DFT results

Crystal; System; Functional; Remark; Gibbs energy of the second intermediate relative to the separated reactants (adduct, 25 °C) [kJ/mol]; Gibbs energy of the second transition state relative to the separated reactants (Si-N breaks, 25 °C) [kJ/mol]
water attack on the SiN_x model cluster Si(NHSiH3)(NH2)2-NH2 in the aqueous phase with rupture of the Si–N bond; 3 further explicit waters, in pure water, associative path; ωB97M-V/C-PCM//B3LYP-D4; this method missed its lab check; 5.1; 5.9